Calculated properties

RbZnScTe3 (No. 63) by r²SCAN+rVV10 => net moment 0.00 μB per atom
Cd3Te2S (No. 156), gap: HSE06, wavelength: 589, thickness: 500 by an independent-particle absorption spectrum with spin-orbit coupling (r²SCAN, with HSE06's shift) => theoretical height of the onset of absorption above the band gap with spin-orbit coupling 0.19 eV, refractive index at 589 nm with spin-orbit coupling 2.76, birefringence at 589 nm with spin-orbit coupling 0.074